Within r2SCAN+SOC, C36 Laves phase MgNi2 is found to have a magnetic anisotropy energy density of 0.15 MJ/m³, a magnetocrystalline energy of 0.018 meV per magnetic atom and a spin contribution to the magnetization of 0.14 T.

Within r²SCAN, tetragonal Pd9PtIn2 (space group P4/mmm, No. 123) is found to have an E_f of -0.33 eV atom⁻¹.

Within r2SCAN+rVV10, monoclinic KYCuBr6 (space group C2, No. 5) is found to have a dNN(Cu–Br) of 2.44 Å, a dNN(Y–Br) of 2.71 Å and a dNN(K–Br) of 3.24 Å.

Within r2SCAN+rVV10, monoclinic LiTlDyCl5 (space group C2/c, No. 15) is found to have a volume per atom of 28.2 A^3/atom.